Simulation summary

Crystal; Case; Theory; Remark; Fluorine binding energy with respect to interstitial F 5.1 Å into amorphous InGaZnO4 (positive = bound), Fermi level at the conduction-band minimum of amorphous InGaZnO4 [eV]
N on O's site with added F near the interface of amorphous SiO2 on amorphous InGaZnO4; 1.3 Å into the amorphous InGaZnO4 from interface 1; r²SCAN; "one site in one model; its depth differs with its charge; not checked against measurements"; -0.01